{"formula": "WSiGe", "sg": "Cmmm", "xc": "DFT (PBE)", "N(E) within ~0.2 eV of E_F [states/eV per atom]": 0.168}
{"formula": "β-Sn", "sg": "I41/amd", "case": "(100) surface, 17.3 Å film", "xc": "DFT-LDA", "E_surf [J/m2]": 0.57, "lab value": "Sn (I41/amd): mean surface energy 0.685 J/m² (at the melting point)"}
{"formula": "TiCoSi", "sg": "P-62m", "xc": "MACE-MPA-0 (machine-learned potential)", "atomic volume [Å³/atom]": 12.9}
{"formula": "NiZrP2", "sg": "P4/nmm", "case": "(100) face, 7.2 Å film", "xc": "AM05", "vacuum work function [eV]": 4.28}